Computed values

DFT-r2SCAN predicts that an O atom (bonded to 1 Ga and 3 Zn; 3.01 Å from the defect) at an O vacancy with one H 2.4 Å away (charge -1; as H on metal; the missing O was bonded to 1 Ga and 3 Zn; the metals nearest to the vacant site are Zn at 1.6 Å, Ga at 1.8 Å, Zn at 2.0 Å, Zn at 2.5 Å and Zn at 3.5 Å) in amorphous Ga-Zn oxide (Ga:Zn = 1:2) (remark: not checked against measurements; a learned potential made the glass; metals trap two of the electrons, and in HSE06 such forms are almost never as stable as charge +1; without the cell's charged background, about 0.2 eV higher per unit of positive charge; with the core hole its sign may differ) has an initial-state O 1s core-level shift (CLS) from the mean O binding energy in the defect-free film of -0.01 eV and an initial-state oxygen 1s core-electron binding energy minus that of the same atom without the defect of -0.20 eV. rev-vdW-DF2 gives an ordered monolayer of the carboxylic acid C13H23F3O2 (R-COOH → RCOO* + H*, R = 12,12,12-trifluorododecyl, H* on a surface anion) on bare rutile SnO2(110) (2.33 molecules/nm², 1 per cell) (remark: this kind of calculation missed its lab check; sensitive to the slab's thickness; such changes were mostly too negative) a work function change upon coating (vacuum level shift, no band bending) of -1.06 eV. HSE06 ΔSCF on r²SCAN geometries gives F on O's site next to Sr on La's site in hexagonal La2O3 (P-3m1) (charge 0, on the O site with 6 La at 2.73 Å, atom: F with 5 La at 2.78 to 2.83 Å, 1 Sr at 2.80 Å and 6 O at 3.06 to 3.15 Å, part of the defect) (remark: such values missed their lab check, which had only other elements) a F 1s core-level binding energy shift relative to substitutional F on the O site in charge state +1 of -0.17 eV. rev-vdW-DF2 predicts that the elementary step CH3CH2I* → CH2CH2I* + H* on Cl-covered Ir(111) with 7.8 preadsorbed Cl atoms per nm² (1.03 nm² of surface per periodic cell) (remark: the barrier may be too high, as the path starts above the reactants' lowest state; the layer rearranges into a higher form than its reference, and a lower one may exist; the search may have missed a lower arrangement of the layer) has a dTS(C-H), breaking bond of 1.67 Å, a rigid-slab imaginary frequency at the first-order saddle point, given as a positive number of 617 cm⁻¹, a net Bader charge of the adsorbate at the transition state of 0.16 e and an E_ZPE(TS) − E_ZPE(IS) of -0.12 eV. PBEsol with a finer k-mesh on r²SCAN+rVV10 geometries predicts that a wurtzite AlN(0001) film sandwiched between two Pt(111) electrodes under short-circuit boundary conditions (8 cation planes thick, fcc Pt strained to fit the film, abrupt single-domain model, with 1/3 N removed and 1/3 O added for each outermost cation at its top interface, polarized away from the top interface) (remark: the same calculation in HSE06 missed its lab check; an electrode reconstructed) has a Schottky barrier for electrons ΦBn (P away from the contact) of 2.88 eV, a Φn (P pointing toward the interface) of 3.02 eV, a hole injection barrier at the electrode from which the polarization points away of 1.34 eV and a p-type Schottky barrier with polarisation pointing towards the interface of 1.21 eV. transition-state theory with Eckart tunneling on ωB97M-V//ωB97X-D3(BJ) (ωB97X-V for some structures) predicts that the gas-phase ligand exchange WHBr4 + BH3 → WH2Br3 + BH2Br (remark: not checked against measurements; a far lower saddle may exist; overstated, as the saddle lies below the reactants; another path may be far faster; strong spin-orbit coupling is left out) has a decadic logarithm of the fraction of reactive collisions in the infinite-pressure limit at 100 °C of -0.5, a decadic logarithm of the fraction of reactive collisions in the infinite-pressure limit at 200 °C of -1.3, a decadic logarithm of the fraction of reactive collisions in the infinite-pressure limit at 300 °C of -1.9 and a decadic logarithm of the fraction of reactive collisions in the infinite-pressure limit at 400 °C of -2.2. r²SCAN+rVV10 predicts that one In atom on free-standing pristine monolayer 1H-WSe2, at 6% biaxial tension (where it lands) (remark: this method missed its lab check) has a vertical distance from the sheet midplane of 3.73 Å. DFT-HSE06 predicts that Mg on Ga's site next to Mn on Ga's site in wurtzite GaN (P63mc) (charge -1, spin 2, about Cs symmetry, nucleus: Mn with 4 N at 1.89 to 2.02 Å, part of the defect and with the most spin) (remark: transition-metal guests' couplings missed their lab check; the orbital term is left out, and may be large) has a ⁵⁵Mn principal hyperfine coupling constant of smallest magnitude of -61.1 MHz, a manganese-55 hyperfine tensor eigenvalue with the second-largest absolute value of -96.1 MHz, an A(⁵⁵Mn) principal value of largest magnitude of -146 MHz and a core-polarization contribution to the ⁵⁵Mn isotropic hyperfine constant of -236 MHz. RPBE//rev-vdW-DF2 predicts that SiHCl3 on Si-terminated Mo3Si(110) with 14.8 F atoms per nm² preadsorbed (1.35 nm² of surface per periodic cell) (remark: the same calculation in rev-vdW-DF2 missed its lab check on clean surfaces; the surface itself rearranges; the layer rearranges into a lower form than its reference; may include a further rebuilding of the surface; it binds differently on the clean surface) has an adsorption energy relative to that on the clean surface (positive = destabilized) of -0.03 eV. RPBE//rev-vdW-DF2 predicts that SiH3Cl on the Co/Si-terminated (100) surface of CoSi at an initial Cl coverage of 8.5 atoms nm⁻² (1.17 nm² of surface per periodic cell) (remark: the same calculation in rev-vdW-DF2 missed its lab check on clean surfaces; the surface itself rearranges; an adsorbed state may be short-lived; it may split as it lands; it binds differently on the clean surface) has an adsorption energy relative to that on the clean surface (positive = destabilized) of 0.87 eV. G0W0@r²SCAN + r²SCAN+rVV10 relaxation energies predicts that the Pt_i defect in 3R-MoS2 (remark: not converged with the cell's size; a lower state may be missing; spin-orbit coupling matters here, and is left out; less sure for a partly filled d or f shell; a charge may not be stable; not checked against measurements) has a (+/0) defect level above the top of the valence band of -0.10 eV. harmonic transition-state theory on r²SCAN+rVV10//rev-vdW-DF2 predicts that the reaction CH3OH* → CH3O* + H* on Ru(0001) precovered with 5.9 CO per nm² (1.02 nm² cell) (remark: the same calculation in rev-vdW-DF2 missed its lab check on clean surfaces' barriers) has a base-10 logarithm of the forward reaction rate constant in s⁻¹ at 200 °C of 4.2, a base-10 logarithm of the forward reaction rate constant in s⁻¹ at 300 °C of 5.7, a base-10 logarithm of the forward reaction rate constant in s⁻¹ at 400 °C of 6.8 and a base-10 logarithm of the per-site reverse rate constant in s⁻¹ at 300 °C and unit coverages of 0.2. DFT-r2SCAN gives O_i near the a-ZrO2/a-Al2O3 interface (1.2 Å from interface 2 inside amorphous Al2O3, coordinated by 1 Al + 1 O + 1 Zr in the 0 charge state and by 2 Al + 1 Zr in the -2 state) (remark: one site in one model; a metastable level in HSE06; the same calculation in HSE06 missed its lab check) an Et − Ev (0/-1), a-ZrO2 of 1.66 eV. HSE06 ΔSCF on r²SCAN geometries gives the Zn_Ga–V_P center in zincblende GaP (F-43m) (charge +2, atom: P with 1 Zn at 2.29 Å and 3 Ga at 2.34 to 2.37 Å, 2.3 Å from the defect) (remark: such values missed their lab check, which had only other elements; one k-point can split like atoms by about 0.3 eV) a ΔBE(P 2p) vs. defect-free bulk of 0.25 eV. LAK ΔSCF on r²SCAN geometries gives the nearest metal to an H on metal at an O vacancy holding one H (charge -1; with two electrons trapped on metals) in amorphous In-Ga-Zn-O (In:Ga:Zn = 4:2:3) (remark: not checked against measurements; a learned potential made the glass; most sites may ionize in a larger cell; some sites include a lasting rearrangement of the glass; most sites are probably less stable than at charge +1) an In 3d ΔBE spread (1σ over the 6 selected sites that are In) of 0.28 eV. DFT-HSE06 gives the C_O–F_O center in ferroelectric orthorhombic HfO2 (charge 0, spin 1/2, on the O site with 3 Hf at a mean 2.10 Å and the O site with 4 Hf at a mean 2.18 Å, about C1 symmetry, nucleus: O with 4 Hf at 2.14 to 2.25 Å, 2.53 Å from the atom with the most spin) (remark: this charge is never the stable one; the electron may be partly the host's own) an isotropic ¹⁷O HFCC of -29.3 MHz, an anisotropic ¹⁷O hyperfine coupling constant b (A∥ = a + 2b) of -9.76 MHz, a Voronoi spin population of the atom of 0.063 electrons, a s contribution to the site's PAW-sphere spin magnetisation of 0.004 electrons and a p-orbital spin population in the atom's PAW sphere of 0.046 electrons. ωB97M-V/SMD//B3LYP-D4 with 12 explicit outer waters gives the aqueous half-reaction [TiOCl3(OH)]²⁻ + H2O + H⁺ + e⁻ ⇌ [TiCl3(OH)2(H2O)]²⁻ (remark: the method's mean absolute error on like measurements is 0.19 V) a standard electrode potential vs SHE of 0.26 V. ωB97M-V//ωB97X-D3(BJ) gives the gas-phase insertion RhH(CO)4 + GeH2 → Rh(GeH3)(CO)4 (remark: this method missed its lab check on transition metals' reaction enthalpies) an enthalpy of reaction at 298 K of -201.0 kJ mol⁻¹, a free enthalpy of reaction ΔrG at 100 °C and 1 bar of -140.2 kJ mol⁻¹, a free enthalpy of reaction ΔrG at 200 °C and 1 bar of -123.2 kJ mol⁻¹, a free enthalpy of reaction ΔrG at 300 °C and 1 bar of -106.2 kJ mol⁻¹ and a free enthalpy of reaction ΔrG at 400 °C and 1 bar of -89.2 kJ mol⁻¹. B2GP-PLYP-D3(BJ)//ωB97X-D3(BJ) gives the gas-phase dissociative electron attachment e⁻ + S(OH)(OtBu) → S(OtBu) + OH⁻ (remark: not checked against measurements) an Eth (thermochemical, 0 K) of 1.25 eV. HSE06 (relaxed in HSE06) gives the O-site F dopant in amorphous InGaZnO (In/Ga/Zn = 1/3/2) (O site, d(Ga–O) = 1.85, 1.87, 1.89 Å in the defect-free cell) (remark: a learned potential made the glass; not checked against measurements; one site in one model) a reaction energy ΔE for V_O (charge +2) + ½F2 → filled site (charge +1) with EF at the conduction band minimum (negative if favourable) of -3.37 eV. rev-vdW-DF2 on r²SCAN+rVV10 geometries predicts that the reaction Ga-O + H2S → Ga-SH + H-O of one molecule with one Ga-O bond in vitreous Ga2O3 (on average for 3 bonds taken as representative) (remark: the same calculation in r2SCAN+rVV10 missed its lab check on reaction energies; a learned potential made the glass; the search is unsure in glasses with a metal; many such bonds gave no path; at some sites the attacked bond doesn't fully break; at some sites it includes a lasting rearrangement of the glass) has a ΔE_rxn (vs. free molecule + empty glass, negative = favourable) of 1.41 eV. DD-PBE0 on HSE06 geometries gives Zr on Si's site next to interstitial Li in alpha-quartz SiO2 (P3221) (charge 0, spin 1/2, about C2 symmetry, nucleus: O with 1 Si at 1.58 Å, 1 Li at 1.82 Å and 1 Zr at 2.08 Å, 2.08 Å from the atom with the most spin, mean of 2 alike) an isotropic ¹⁷O HFCC of -4.35 MHz, an anisotropic ¹⁷O hyperfine coupling constant b (A∥ = a + 2b) of -4.40 MHz, a ¹⁷O quadrupole coupling constant of -2.95 MHz and a Voronoi spin population of the atom of 0.059 electrons. LAK on r²SCAN geometries gives AlSb (F-43m) with Cd on 3.12% of the Al sites (5.4×10²⁰ cm⁻³) (periodic array of neutral dopants, at the undoped r2SCAN+rVV10 lattice, no spin-orbit coupling) (remark: not checked against measurements) a number of free holes per dopant atom of 1. DD-r²SCAN gives Mg on Hf's site next to a vacancy of O in HfZrO4 (Pc) (an ordered alloy, in its lowest form at each charge) (remark: not checked against measurements) a lowest principal value of the force dipole tensor at defect charge q = 0 (positive when it dilates the crystal) of -6.0 eV, a middle principal value of the elastic dipole tensor Pij at q = 0 (positive = expands the crystal) of 2.1 eV and an elastic dipole tensor, max. principal value (q = 0, > 0 for expansion) of 5.0 eV.